Computed values

At the r²SCAN shifted to the HSE06 gap level, CsY(NH2)4 (C2/c, #15) shows a refractive index at 589 nm in a direction 40° from the a axis of 1.65, a refractive index (589 nm, 18° from c) of 1.68 and a RI at 589 nm (along b) of 1.69.
At the r²SCAN+rVV10 shifted to the HSE06 gap level, CuTcCl6 (C2/m) shows a refractive index (589 nm, 45° from c) of 2.29, a refractive index (589 nm, nearly ⊥ bc plane) of 2.37 and a principal refractive index at 589 nm (45° from b) of 2.49.
At the r²SCAN shifted to the HSE06 gap level, barium gallate (P6_322, #182) shows a refractive index for 589 nm light polarised normal to the c axis of 1.78 and a nc(589 nm) of 1.76.
According to r²SCAN+rVV10 shifted to the HSE06 gap, FrGdZnTe3 (Cmcm, #63) has an index of refraction for a-polarized light (589 nm) of 2.97, a RI at 589 nm (along b) of 2.67 and a nc(589 nm) of 2.93.